Calculated properties

Formula  Symmetry  Case  Theory  Remark  Surface energy γ [J/m²]
rhombohedral Sc4RhInGa2 (11-20)  #166  11.8 Å film  HSE06  doubtful: it includes the strain energy of another functional's geometry  1.08
orthorhombic Pt2GeSn (001)  #59  13.7 Å film  HSE06  doubtful: it includes the strain energy of another functional's geometry  0.90
tetragonal BaMnP (100)  #129  7.5 Å film  r²SCAN  doubtful: it includes the strain energy of another functional's geometry  0.84
trigonal Sr2CaO3 (10-10)  #164  12.3 Å film  optB86b-vdW  doubtful: it includes the strain energy of another functional's geometry  1.78
orthorhombic Ti2RuCoSi2 (100)  #31  7.6 Å film  HSE06  doubtful: it includes the strain energy of another functional's geometry  2.72
Fe7GaAl4  P-3m1  (10-10) surface, 10.5 Å film  HSE06  doubtful: it includes the strain energy of another functional's geometry  1.87
tetragonal Ni8Sb (110)  #139  10.6 Å film  vdW-DF-C09  doubtful: it includes the strain energy of another functional's geometry  3.17
rhombohedral Zr6AlN (11-20)  #148  8.4 Å film  PET-OMAD-S (machine-learned potential)  -  1.78
scheelite-type RbO4I (100)  -  9.0 Å film  MACE-MPA-0 (machine-learned potential)  -  0.27
orthorhombic V7Ru5 (010)  #65  18.9 Å film  HISS  doubtful: it includes the strain energy of another functional's geometry  2.75
tetragonal CsO2 (001)  #139  7.1 Å film  r²SCAN  -  0.13
hexagonal ScAgSn (11-20)  #187  4.7 Å film  SevenNet-0 (machine-learned potential)  -  0.91
tetragonal CaNiSiGe2 (100)  #107  4.2 Å film  vdW-DF-cx  doubtful: it includes the strain energy of another functional's geometry  1.09
monoclinic La3Pd2Sn4 (010)  #12  7.0 Å film  SOGGA  doubtful: it includes the strain energy of another functional's geometry  1.17
orthorhombic NaNiO2 (010)  #59  6.8 Å film  PET-OMat-S (machine-learned potential)  -  0.35
Cu2SnP2  P-3m1  (11-20) surface, 7.6 Å film  PBEsol  -  0.78
tetragonal Fe2Pt (001)  #141  11.3 Å film  r²SCAN  -  2.04
monoclinic Rb2Na3Br5 (010)  #12  8.9 Å film  r2SCAN+D3(BJ)-ATM  -  0.32
rhombohedral MgPb3SnS5 (11-20)  #160  8.1 Å film  BLYP  doubtful: it includes the strain energy of another functional's geometry  0.08
monoclinic Li2MnTeO6 (100)  #5  4.7 Å film  PBEsol  -  0.93
monoclinic Ir2Co5 (001)  #12  5.6 Å film  PBEsol  -  3.05
In2Ga3P4As  Imm2  (100) surface, 8.0 Å film  MACE-MPA-0 (machine-learned potential)  -  0.59
monoclinic Ge2STe (110)  #11  6.6 Å film  HSE06  -  0.11
NiBiTe  Pmn21  (100) surface, 11.9 Å film  MS-B86bl  doubtful: it includes the strain energy of another functional's geometry  0.61
orthorhombic LaPdIn2 (001)  #63  14.9 Å film  r2SCAN+D3(BJ)+SOC  doubtful: it includes the strain energy of another functional's geometry  1.30
orthorhombic Rh3GeBi2 (100)  #36  5.8 Å film  PBEsol  -  0.90
rhombohedral MgLuAlO4 (11-20)  #160  5.0 Å film  HSE06  -  1.30
monoclinic Nb2W2Mo3 (100)  #12  14.9 Å film  r2SCAN+SOC  doubtful: it includes the strain energy of another functional's geometry  3.29
rhombohedral Pb2CdSnTe4 (11-20)  #160  11.2 Å film  r²SCAN  -  0.29
trigonal TaMoSi2C4 (11-20)  #156  6.3 Å film  r²SCAN  -  2.15
Nb8Sn  I4/mmm  (100) surface, 9.8 Å film  r2SCAN+SOC  -  2.63
orthorhombic MgSc2In (110)  #47  5.2 Å film  SG4  doubtful: it includes the strain energy of another functional's geometry  1.23